Interstitial Cr in bixbyite In2O3 (Ia-3) was studied in DD-RSH-CAM (remark: this charge state isn't settled), where its distance from the Cr atom to its nearest neighbour, O (charge +6) equals 1.75 Å and its distance from the Cr atom to its nearest neighbour, O (charge +3) equals 1.98 Å.

Within DFT-HSE06, titanium-site chromium (CrTi) in rhombohedral PZT 50/50 (R3m) (remark: this charge state isn't settled) is found to have a distance from the Cr atom to its nearest neighbour, O (charge -1) of 2.00 Å and a displacement of the Cr atom from the lattice site (charge -1) of 0.12 Å.

Beryllium-site chromium (CrBe) in wurtzite beryllium oxide (P6<sub>3</sub>mc) was studied in DFT-HSE06 (remark: this charge state isn't settled), where its distance from the Cr atom to its nearest neighbour, O (charge -1) equals 1.98 Å, its displacement of the Cr atom from the lattice site (charge -1) equals 0.06 Å, its distance from the Cr atom to its nearest neighbour, O (charge -2) equals 1.97 Å and its displacement of the Cr atom from the lattice site (charge -2) equals 0.12 Å.

Within DD-RSH-CAM, titanium-site chromium (CrTi) in anatase titanium dioxide (remark: this charge state isn't settled) is found to have a distance from the Cr atom to its nearest neighbour, O (charge -1) of 1.98 Å and a displacement of the Cr atom from the lattice site (charge -1) of 0.00 Å.

Barium-site chromium (CrBa) in rhombohedral BTO (R3m) was studied in DFT-HSE06, where its distance from the Cr atom to its nearest neighbour, O (charge 0) equals 2.02 Å and its displacement of the Cr atom from the lattice site (charge 0) equals 1.26 Å.

Chromium in an interstitial position (Cr<sub>i</sub>) in tetragonal hafnia was studied in DD-RSH-CAM (remark: this charge state isn't settled), where its distance from the Cr atom to its nearest neighbour, O (charge 0) equals 2.11 Å.

Within DFT-HSE06, scandium-site chromium (CrSc) in cubic scandia (Ia-3) (on the 8a site with 6 O neighbours at a mean 2.12 Å) is found to have a distance from the Cr atom to its nearest neighbour, O (charge -1) of 2.09 Å and a displacement of the Cr atom from the lattice site (charge -1) of 0.00 Å.

Within DFT-r2SCAN, lithium-site chromium (CrLi) in ferroelectric lithium niobate is found to have a distance from the Cr atom to its nearest neighbour, O (charge +5) of 1.69 Å, a displacement of the Cr atom from the lattice site (charge +5) of 0.05 Å, a distance from the Cr atom to its nearest neighbour, O (charge +4) of 1.69 Å, a displacement of the Cr atom from the lattice site (charge +4) of 0.12 Å, a distance from the Cr atom to its nearest neighbour, O (charge +3) of 1.80 Å and a displacement of the Cr atom from the lattice site (charge +3) of 0.16 Å.

Chromium in an interstitial position (Cr<sub>i</sub>) in sinoite (disilicon dinitride oxide) was studied in DD-RSH-CAM, where its distance from the Cr atom to its nearest neighbour, O (charge +3) equals 1.95 Å, its distance from the Cr atom to its nearest neighbour, O (charge +2) equals 2.10 Å, its distance from the Cr atom to its nearest neighbour, O (charge +1) equals 2.29 Å, its distance from the Cr atom to its nearest neighbour, O (charge -1) equals 2.31 Å and its distance from the Cr atom to its nearest neighbour, N (charge -3) equals 2.03 Å.

Within DD-RSH-CAM, gallium-site chromium (CrGa) in α-gallium(III) oxide (R-3c) is found to have a distance from the Cr atom to its nearest neighbour, O (charge +2) of 1.78 Å, a displacement of the Cr atom from the lattice site (charge +2) of 0.20 Å, a distance from the Cr atom to its nearest neighbour, O (charge +1) of 1.84 Å, a displacement of the Cr atom from the lattice site (charge +1) of 0.06 Å, a distance from the Cr atom to its nearest neighbour, O (charge 0) of 1.97 Å and a displacement of the Cr atom from the lattice site (charge 0) of 0.08 Å.

Within DFT-r2SCAN, zirconium-site chromium (CrZr) in triclinic HZO (P-1) (an ordered alloy) is found to have a distance from the Cr atom to its nearest neighbour, O (charge +2) of 1.67 Å, a displacement of the Cr atom from the lattice site (charge +2) of 0.24 Å, a distance from the Cr atom to its nearest neighbour, O (charge +1) of 1.68 Å, a displacement of the Cr atom from the lattice site (charge +1) of 0.27 Å, a distance from the Cr atom to its nearest neighbour, O (charge -2) of 1.96 Å and a displacement of the Cr atom from the lattice site (charge -2) of 0.51 Å.

Titanium-site chromium (CrTi) in tetragonal perovskite PTO was studied in DD-RSH-CAM, where its distance from the Cr atom to its nearest neighbour, O (charge +1) equals 1.55 Å, its displacement of the Cr atom from the lattice site (charge +1) equals 0.05 Å, its distance from the Cr atom to its nearest neighbour, O (charge 0) equals 1.66 Å, its displacement of the Cr atom from the lattice site (charge 0) equals 0.06 Å, its distance from the Cr atom to its nearest neighbour, O (charge -1) equals 1.88 Å and its displacement of the Cr atom from the lattice site (charge -1) equals 0.13 Å.

Cr on Al's site in alpha-Al2O3 (R-3c) was studied in DD-RSH-CAM, where its distance from the Cr atom to its nearest neighbour, O (charge +2) equals 1.79 Å, its displacement of the Cr atom from the lattice site (charge +2) equals 0.13 Å, its distance from the Cr atom to its nearest neighbour, O (charge +1) equals 1.84 Å, its displacement of the Cr atom from the lattice site (charge +1) equals 0.03 Å, its distance from the Cr atom to its nearest neighbour, O (charge 0) equals 1.94 Å and its displacement of the Cr atom from the lattice site (charge 0) equals 0.04 Å.

Within DFT-HSE06, gallium-site chromium (CrGa) in rhombohedral indium gallium zinc oxide (R3m) is found to have a distance from the Cr atom to its nearest neighbour, O (charge +2) of 1.67 Å, a displacement of the Cr atom from the lattice site (charge +2) of 0.05 Å, a distance from the Cr atom to its nearest neighbour, O (charge +1) of 1.79 Å, a displacement of the Cr atom from the lattice site (charge +1) of 0.01 Å, a distance from the Cr atom to its nearest neighbour, O (charge 0) of 1.92 Å and a displacement of the Cr atom from the lattice site (charge 0) of 0.04 Å.

Within DFT-HSE06, chromium in an interstitial position (Cr<sub>i</sub>) in cuprite (copper(I) oxide) (remark: the guest may have taken a host atom's site) is found to have a distance from the Cr atom to its nearest neighbour, O (charge +2) of 1.91 Å and a distance from the Cr atom to its nearest neighbour, O (charge +1) of 1.93 Å.